Compound  Symmetry  System  Theory  Result  expt.
SrLu₂O₄  Cmcm, No. 63  -  an optimally tuned hybrid with spin-orbit coupling  calculated bandgap 5.63 eV  -
Cu₂HgSiTeS₃  Cm, No. 8  -  DFT (r2SCAN)  B0 69 GPa  -
Ge₄Te₅  P3̄m1, No. 164  -  r2SCAN+rVV10  B0 32 GPa  -
LaAgO2  P63/mmc  -  r2SCAN, at 300 K with vibrations  r2SCAN volume at 300 K including vibrational effects 19.54 Å³/atom  -
SrMg2P2  P-3m1  -  hybrid DFT (HSE06)  magnetic moment per atom 0.00 Bohr magnetons per atom  -
Fe₃Co₉Si₄  I4/mmm, No. 139  -  DFT (r2SCAN)  magnetic moment per atom 1.31 Bohr magnetons per atom  -
LaMg₃Pd₂  P6/mmm, No. 191  -  DFT (r2SCAN)  ΔEf -0.55 eV/atom  -
Re₄Ge₂Si₅  P4̄c2, No. 116  -  DFT (r2SCAN)  ΔEf -0.27 eV/atom  -
BeB₂S₄(010) surface  Pc, No. 7  -  DFT (r2SCAN)  ionization energy 6.24 eV  -
ZB GaAs  -  -  DFT (r2SCAN)  hydrostatic piezoelectric coefficient dh 0.0 pC/N; highest piezoelectric charge constant in shear 4.0 pC/N; k²_max (thickness-shear mode) 0.8 %  -
MgNb₂Ni₃Sb₄  I4̄2d, No. 122  -  DFT (r2SCAN)  calculated bandgap 0.00 eV  -
BaNi₂P₂  I4/mmm, No. 139  -  DFT (r2SCAN)  B0 81 GPa  -
Te8S  C2  temperature: 300, bands: hse06, carriers: electrons, doping: 19  perturbation theory (r2SCAN)  high-frequency dielectric constant used as input to AMSET 24.0  -
NdHf3F15  R3m  -  DFT (r2SCAN)  volumetric mass density 6.05 g/cm3; E_compound − E_competing phases 16 meV atom⁻¹  -
Be₅Te₄S  P2₁, No. 4  -  full matrix elements in PBEsol, on HSE06's bands  μp (full-matrix-element calculation) 470 cm2/V·s  -
LuScO₃(022̄1) surface  R3̄, No. 148  -  DFT (r2SCAN)  surface formation energy 1.58 J m⁻²  -
BeGeAs₂  I4̄2d, No. 122  -  AMSET without the carriers' screening of phonons (r2SCAN's bands fitted to HSE06's, with spin-orbit coupling)  μn at 600 K from AMSET 231 cm2/V·s; n-type PF_max at 600 K calculated with AMSET 37.2 μW/(cm K²); AMSET thermopower at n = 10¹⁹ cm⁻³ and T = 600 K -339 uV/K; ZT at optimal n-type doping (T = 600 K, assumed κL) 1.15; electron mobility μe at 600 K along the second-highest-mobility axis (AMSET) 276 cm2/V·s; intrinsic electron–polar-phonon scattering rate at 600 K 17.0 per ps  -
LiCoAs  P4/nmm, No. 129  -  DFT (r2SCAN)  volumetric mass density 5.44 g/cm3; E_compound − E_competing phases -9 meV atom⁻¹; Fermi-level density of states 0.54 per eV per atom  -
Zr₂NbSe  P4/nmm, No. 129  spin-orbit: if heavy  isotropic Eliashberg theory in r2SCAN  superconducting critical temperature Tc from the isotropic Eliashberg equations 5.0 K  -
SrTmInO₄  Pmc2₁, No. 26  -  DFT (r2SCAN)  Fröhlich coupling constant for electrons 1.64; Eb of the large electron polaron 107.8 meV; effective mass of the large electron polaron 0.491 m_0; mode-averaged longitudinal polar-optical phonon energy 64 meV; clamped-ion dielectric constant ε∞ for polaron modeling 3.98; static dielectric constant used in the polaron calculation 15.1  -
CaO  Cmcm  -  hybrid DFT (HSE06)  calculated bandgap 4.99 eV  CaO (Fm-3m): band gap = 6.9 eV (direct, optical)
Al₃Si  Pm3̄m, No. 221  spin-orbit: if heavy  DFT (r2SCAN)  ω_log (r2SCAN, with any SOC correction) 20.0 meV; London magnetic penetration depth of the defect-free crystal (r2SCAN plus any SOC correction) 21 nm; clean-limit coherence length (r2SCAN, with any SOC correction) 177 nm; spread of the SC gap Δ(k) over the FS (r2SCAN, incl. any SOC correction) 39 %; r2SCAN λ⟨ω²⟩ with spin-orbit correction where applied 465 meV²  -
ZrMo6O20  P-1  -  rev-vdW-DF2  volumetric mass density 4.22 g/cm3  -
LiCd2InSb4  Pc  -  DFT (r2SCAN)  volumetric mass density 5.94 g/cm3; crystal binding energy relative to isolated atoms 2.24 eV/atom  -
HgIn  R-3m  -  r2SCAN+rVV10  calculated bandgap 0.00 eV  band gap = 0 eV (a metal, no gap)
Na₂AgAuO₄  P2/m, No. 10  temperature: 300  hybrid DFT (HSE06)  lattice thermal conductivity along the most conductive direction at 300 K from the Boltzmann transport equation with HSE06 30.52 W/m·K; mean lattice contribution to the thermal conductivity at 300 K with all elements monoisotopic (Boltzmann equation, HSE06) 12.47 W/m·K; relative weight of the four-phonon channel in the scattering of phonons that carry heat, from HSE06-based Boltzmann transport at 300 K 14.0 %; phonon mean free path at 50% cumulative lattice thermal conductivity at 300 K (BTE, HSE06) 26.2 nm; a-axis lattice thermal conductivity at 300 K (BTE, HSE06) 2.51 W/m·K; lattice thermal conductivity along the b axis at 300 K from the Boltzmann transport equation with HSE06 30.52 W/m·K  -
Pb₂ZrTiO₆  Amm2, No. 38  -  DD-RSH-CAM with spin-orbit coupling  calculated bandgap 4.01 eV  -
Li₄C₄As  P2₁/m, No. 11  -  DFT-PBEsol  volume 12.0 Å³/atom  -
TiCu3Si2  P4/nmm  -  DFT (r2SCAN)  volume 12.8 Å³/atom  -
V₂Be₃Si  R3̄m, No. 166  -  DFT (r2SCAN)  ρ(300 K) for 8 nm × 8 nm wire from r2SCAN 63.4 μΩ·cm  -
W4Re3CN2  P-6m2  -  DFT (r2SCAN)  G-modulus 197 GPa; Young modulus 507 GPa  -
Ti₅CdB₈  P6̄m2, No. 187  -  DFT (r2SCAN)  calculated bandgap 0.00 eV  -